r2SCAN run on Li2O (I41/amd), (101) surface finished: ionization potential = 3.83 eV
r2SCAN+rVV10, from the Fermi surface run on HfSiTe (P4/nmm, #129) finished: mean plasma frequency = 3.68 eV
r2SCAN run on (001)-oriented SiO2 surface (C2, #5) finished: surface energy = 0.95 J/m² [experimental value: SiO2 (amorphous): mean surface energy 0.27 J/m² (surface enthalpy)]
Boltzmann equation in PET-MAD, on a structure that the potential relaxed and DFT didn't run on AlIrWO6 (P312), temperature: 300 finished: share of the lattice thermal conductivity that is tunnelling between modes at 300 K by the Boltzmann equation in a learned potential = 1.00 %, share of the heat-carrying phonons' scattering that is by four-phonon collisions at 300 K by the Boltzmann equation in a learned potential = 2.0 %, free path beyond which half of the heat is carried at 300 K by the Boltzmann equation in a learned potential = 84.0 nm, lattice thermal conductivity along a at 300 K by the Boltzmann equation in a learned potential = 21.58 W/(m K), lattice thermal conductivity along b at 300 K by the Boltzmann equation in a learned potential = 21.58 W/(m K), lattice thermal conductivity along c at 300 K by the Boltzmann equation in a learned potential = 21.67 W/(m K)
AMSET without the carriers' screening of phonons (r2SCAN's bands fitted to HSE06's, with spin-orbit coupling) run on rock-salt ScN (Fm-3m, #225) finished: mobility of electrons at 900 K by AMSET = 47 cm²/(V s), peak power factor with electrons at 900 K by AMSET = 24.6 μW/(cm K²), Seebeck coefficient with 10¹⁹ electrons per cm³ at 900 K by AMSET = -361 μV/K, peak figure of merit with electrons at 900 K for an assumed lattice = 1.05, mobility of electrons at 900 K by AMSET along the second-best axis = 47 cm²/(V s), rate at which polar phonons scatter electrons in the pure crystal at 900 K = 130.8 per ps
r2SCAN+rVV10 run on RbO2 (I4/mmm, #139) finished: density = 3.37 g/cm³, energy above competing phases = 18 meV/atom, cohesive energy = 3.15 eV/atom, states at Fermi level = 0.44 per eV per atom [experimental value: RbO2 (tetragonal, I4/mmm): density 3 g/cm³ (298 K)]
anisotropic Eliashberg theory in r2SCAN run on MoN (P-6m2) finished: superconducting temperature by anisotropic Eliashberg theory in r2SCAN = 8.8 K [experimental value: MoN (cubic, Fm-3m): superconducting temperature 12.5 K (onset, approximate)]
r2SCAN run on Zr3B2N2 (R3m) finished: calculated band gap = 0.00 eV
r2SCAN+U run on Cu3CdFeGaTa2O12 (P-1, #2) finished: calculated band gap = 1.30 eV
r2SCAN+U run on AlVO4 (P3121) finished: formation energy = -2.76 eV per atom
r2SCAN run on Lu5Y5Pt8Cu2Sn2Sb8 (I-4, #82) finished: net magnetic moment = 0.00 μB per atom
r2SCAN run on (10-14)-oriented ZnWN2 surface (R3m, #160) finished: surface energy = 2.23 J/m²